Simulation summary

## wurtzite gallium nitride, As$_{\mathrm{N}}$-Ga$_{\mathrm{i}}$, charge +3, atom: N with 5 Ga at 1.98 to 2.11 Å, 2.0 Å from the defect
DFT-r2SCAN results
ground-state Bader charge of N: -1.63 e
N Bader charge variation ΔQ with respect to the perfect lattice: -0.02 e